First-principles data

diffusion of the pair of substitutional Zn and a vacancy on Al sites along the coincidence interface of Al3Sc(111) with O-terminated α-quartz SiO2(0001) (commensurate 3:4 interface supercell, rotated 30°, SiO2 strained 1.7%/1.7%) was studied in RPBE (remark: the same calculation in r2SCAN missed its lab check; an idealized interface; a lower structure may exist), where its segregation energy relative to the same defect in bulk Al3Sc (negative = favourable) equals -2.07 eV.